First-principles data

clean (110) surface of molybdenum, reaction InMe3 → InMe2* + Me* (InMe3 = trimethylindium) at a full inhibitor layer of (dimethylamino)trimethylsilane (bound by SiMe3(NMe2) → SiC5H14N* + ½ H2; 2.0 per nm²), 1.54 nm² supercell, gas pressure 10 Pa; transition-state theory on rev-vdW-DF2//r²SCAN+rVV10 (remark: not checked against measurements; from a constrained structure, not a true saddle; other bonds change too; the inhibitors move aside, over an unknown barrier; the top may be a constrained point on the way into the layer; with estimated vibrations); log10 of the reverse rate constant in s⁻¹ (250 °C): -8.0
clean (110) surface of tungsten, reaction Hf(MeCp)2Me(OMe) → C14H19HfO* + H* (by C-H scission; Hf(MeCp)2Me(OMe) = methoxo(methyl)bis(methylcyclopentadienyl)hafnium) at a full inhibitor layer of acetic acid (bound by AcOH → C2H3O2* + ½ H2; 7.4 per nm²), less one molecule per cell,, 1.48 nm² supercell, gas pressure 10 Pa; transition-state theory on optB88-vdW//r²SCAN+rVV10 (remark: not checked against measurements; a product has no bond to the surface, and might desorb; an unconfirmed saddle; with estimated vibrations); log10 of the reverse rate constant in s⁻¹ (250 °C): 2.0
clean (0001) surface of cobalt, reaction CoCp2 → Co(C5H5)* + C5H5* (CoCp2 = bis(cyclopentadienyl)cobalt), 0.84 nm² supercell, gas pressure 10 Pa; transition-state theory on optB88-vdW//r²SCAN+rVV10 (remark: r2SCAN+rVV10 missed its lab check on sticking probabilities; from a constrained structure, not a true saddle; with estimated vibrations); log10 of the reverse rate constant in s⁻¹ (250 °C): -6.9; log10 of the reaction probability per collision (250 °C): 0.0
clean (0001) surface of ruthenium, reaction AlH3(NMe3) → AlH2(NMe3)* + H* (AlH3(NMe3) = trihydrido(trimethylamine)aluminium) at a full inhibitor layer of aniline (bound by aniline → C6H6N* + ½ H2; 1.9 per nm²), 1.57 nm² supercell, gas pressure 10 Pa; transition-state theory on rev-vdW-DF2//r²SCAN+rVV10 (remark: not checked against measurements; no path to this product was searched; with estimated vibrations); log10 of the reverse rate constant in s⁻¹ (250 °C): 12.6
OH-terminated amorphous HfO2 (6.7 OH nm⁻²), reaction O-H* + Ti(NMe2)4 → O-Ti(NMe2)3* + HNMe2 (Ti(NMe2)4 = tetrakis(dimethylamido)titanium), 1.19 nm² supercell, gas pressure 10 Pa; transition-state theory on ωB97M-V//r²SCAN+rVV10 (remark: r2SCAN+rVV10 missed its lab check on sticking probabilities; one patch of a glass that a learned potential made; other bonds change too); log10 of the reverse rate constant in s⁻¹ (250 °C): 5.0; log10 of the reaction probability per collision (250 °C): 0.0
clean TiN(100), reaction MoF6 → MoF5* + F* at a full inhibitor layer of aniline (bound by aniline → C6H6N* + ½ H2; 4.5 per nm²), 1.78 nm² supercell, gas pressure 10 Pa; transition-state theory on r²SCAN+rVV10 (remark: not checked against measurements; from a constrained structure, not a true saddle; the rate leaves out the wait in a deeper state, so may be far too fast; the top may be a constrained point on the way into the layer; with estimated vibrations); log10 of the reverse rate constant in s⁻¹ (400 °C): -7.1; log10 of the reaction probability per collision (400 °C): -6.9
OH-terminated amorphous SiO2 (4.1 OH nm⁻²), reaction O-H* + Hf(NMe2)4 → O-Hf(NMe2)3* + HNMe2 (Hf(NMe2)4 = tetrakis(dimethylamido)hafnium) at a full inhibitor layer of butyltrihydroxysilane (bound by Si(nBu)(OH)3 + H* → SiC4H11O2* + H2O; 2.8 per nm²), less one molecule per cell,, 1.45 nm² supercell, gas pressure 10 Pa; transition-state theory on r²SCAN+rVV10 (remark: not checked against measurements; from a constrained structure, not a true saddle; one patch of a glass that a learned potential made; the slab has a lower form; with estimated vibrations); log10 of the reverse rate constant in s⁻¹ (250 °C): 2.6; log10 of the reaction probability per collision (250 °C): 0.0
clean (111) surface of copper, reaction C3H7Cl2Si* → C3H7* + Cl2Si* at a full inhibitor layer of trichloro(propyl)silane (bound by Si(nPr)Cl3 → SiC3H7Cl2* + Cl*; 2.0 per nm²), A = 1.48 nm² per cell; transition-state theory on optB88-vdW//r²SCAN+rVV10 (remark: r2SCAN+rVV10 missed its lab check on layers' densities and losses; an unconfirmed saddle; the products may lie far above their lowest places; with estimated vibrations); log10 of the reverse rate constant in s⁻¹ (250 °C): 12.9
amorphous Si3N4 with 4.3×10¹⁴ cm⁻² NH2 and 4.3×10¹⁴ cm⁻² NH, reaction [C4H10N]H* + RuO4 → [C4H10N]ORuO2(OH)* at a full inhibitor layer of butylamine (bound by BuNH2 → C4H11N*; 1.7 per nm²), 1.16 nm² supercell, gas pressure 10 Pa; transition-state theory on HSE06-D3(BJ)//r²SCAN+rVV10 (remark: not checked against measurements; its edge-sharing tetrahedra may be unusually reactive; its electronic state is in doubt; one patch of a glass that a learned potential made; the slab has a lower form; with estimated vibrations); log10 of the reverse rate constant in s⁻¹ (250 °C): -14.2; log10 of the reaction probability per collision (250 °C): -3.2
OH-terminated amorphous Al2O3 (7.2 OH nm⁻²), reaction O-H* + HfI4 → O-HfI3* + HI, 1.11 nm² supercell, gas pressure 10 Pa; transition-state theory on ωB97M-V//r²SCAN+rVV10 (remark: r2SCAN+rVV10 missed its lab check on sticking probabilities; a higher saddle may lie on the way; a lower path may exist; one patch of a glass that a learned potential made; other bonds change too; the slab has a lower form); log10 of the reverse rate constant in s⁻¹ (250 °C): 11.0; log10 of the reaction probability per collision (250 °C): 0.0
wurtzite CoO(0001) with 5.7 bridging OH per nm² (a model of native cobalt oxide), reaction [C2H3O2]* + HfCl4 → Cl* + [C2H3O2]HfCl3* at a full inhibitor layer of acetic acid (bound by AcOH + OH* → C2H3O2* + H2O; 5.7 per nm²), 1.40 nm² supercell, gas pressure 10 Pa; transition-state theory on optB88-vdW//r²SCAN+rVV10 (remark: not checked against measurements; a higher saddle may lie on the way; an unconfirmed saddle; in the adsorbed product the ligand only bridges to the surface; this method nearly closes the oxide's gap; with estimated vibrations); log10 of the reverse rate constant in s⁻¹ (250 °C): -0.1
clean (111) surface of platinum, reaction MoCl5 → MoCl4* + Cl* at a full inhibitor layer of aniline (bound by aniline → aniline*; 1.8 per nm²), less one molecule per cell,, 1.67 nm² supercell, gas pressure 10 Pa; transition-state theory on rev-vdW-DF2//r²SCAN+rVV10 (remark: not checked against measurements; its electronic state is in doubt; with estimated vibrations); log10 of the reverse rate constant in s⁻¹ (400 °C): 10.8